Calculated properties

Calculations on CaMg₂In₂ intermetallic (#139) with r²SCAN yield a states at the Fermi level of 0.42 per eV per atom.

Calculations on Nb6IrAu (Pm-3) with r²SCAN yield a states at the Fermi level of 0.81 per eV per atom.